FeScCl6, sheet, +1% biaxial strain in its plane; PBEsol; electron affinity χ: 6.63 eV
HfZrSe4, sheet, +3% uniaxial strain along a shortest lattice vector; HSE06; electron affinity χ: 4.89 eV
W2Se3Te, sheet; HSE06@PBE (remark: doubtful); electron affinity χ: 3.31 eV
In6TeSe3S2, sheet; r2SCAN (remark: doubtful); electron affinity χ: 4.37 eV
WMo3O12, sheet; PBEsol (remark: doubtful); electron affinity χ: 8.02 eV
SnZrS4, sheet, +2.4% uniaxial strain in its plane, at right angles to a shortest lattice vector, other dimensions held; HSE06@PBE; electron affinity χ: 6.05 eV
diantimony trisulfide, sheet, -1.6% uniaxial strain along a shortest lattice vector; PBE; electron affinity χ: 5.12 eV
SnSSe, sheet; PBEsol (remark: doubtful); electron affinity χ: 5.39 eV
plumbous iodide, sheet; PBE0@PBE; electron affinity χ: 3.21 eV
WMoS4, sheet, +2% uniaxial strain in its plane, at right angles to a shortest lattice vector; LDA; electron affinity χ: 4.36 eV
molybdenum(IV) telluride, sheet; revPBE+SOC; electron affinity χ: 3.75 eV
SnI2, sheet, on the lattice of GeI2; PBE; electron affinity χ: 3.34 eV
GeBiInTe4, sheet, +2.4% uniaxial strain along a shortest lattice vector, other dimensions held; HSE06 (remark: doubtful); electron affinity χ: 5.28 eV
SnSe, sheet, -1% biaxial strain in its plane; PW91; electron affinity χ: 3.46 eV
SrBiSe2F, sheet, on the lattice of SrBiS2F; PBEsol; electron affinity χ: 4.25 eV
hafnium(IV) sulfide, sheet, +2.25% biaxial strain in its plane; HSE06; electron affinity χ: 4.76 eV
GeSSe, sheet; PBEsol (remark: doubtful); electron affinity χ: 5.55 eV
SnGe5Te3Se3, sheet; PBEsol (remark: doubtful); electron affinity χ: 3.63 eV
Hf4PtS8TeSe, sheet, +0.75% biaxial strain in its plane; PBE (remark: doubtful: the k-points may have missed a band edge, or a crossing of bands); electron affinity χ: 4.97 eV
ZnMgPI, sheet, +3% uniaxial strain in its plane, at right angles to a shortest lattice vector; LDA (remark: doubtful); electron affinity χ: 2.50 eV
Sn2SO, sheet, -1% biaxial strain in its plane; SCAN (remark: doubtful); electron affinity χ: 3.57 eV
germanium(II) selenide, sheet, +0.8% biaxial strain in its plane; HSE06@PBE; electron affinity χ: 3.21 eV
SnGeSeTe, sheet; WC (remark: doubtful); electron affinity χ: 4.16 eV
stannous sulfide, sheet, on the lattice of SnSe; PBEsol; electron affinity χ: 3.53 eV